First-principles data

When an interstitial sulfur atom (Sᵢ) in ordered Hg₀.₇₅Cd₀.₂₅Te [P4̄3m, cubic] is calculated with r2SCAN+rVV10, the binding energy of a single interstitial S atom is -0.92 eV, the excess volume of the cell with one added S atom over the pristine cell is 0.8 Å3 and the change in the cell's net magnetic moment due to a single sulfur interstitial is 0.00 μ_B.